DFT results

[HSE06 on r2SCAN geometries] germanium-doped cubic BN (space group F-43m), 3.12% N-site substitution, 2.7×10²¹ cm⁻³, neutral dopants in a periodic supercell, lattice constants fixed at the undoped r2SCAN values, 3m site symmetry, without SOC (remark: not checked against measurements; another form is close in energy, and other methods may prefer it): theoretical centroid of the majority-spin Ge p-derived in-gap level, measured from the valence band maximum = 1.92 eV, theoretical onset of the majority-spin Ge p-derived gap state above the VBM = 1.60 eV, theoretical majority-spin Ge p gap-level top, E − E_VBM = 2.26 eV, occupation of the in-gap majority-spin Ge p state = 100 %, share on Ge of the majority-spin Ge p level in the gap = 33 %